Calculated properties

Sc₃As₂S, slab cut parallel to the (010) plane, thickness ≈ 8 Å by DFT-HSE06 → theoretical band gap 0.00 eV
ordered MgGeP₀.₅SbAs₀.₅ (No. 5) by DFT-HSE06 → theoretical band gap 1.16 eV
Hf₃Zn₂In (No. 123), (101)-oriented surface, film thickness 11.7 Å by DFT-HSE06 → theoretical band gap 0.00 eV
Sr₅NbV₃O₁₅ (No. 156) by DFT-HSE06 → theoretical band gap 3.23 eV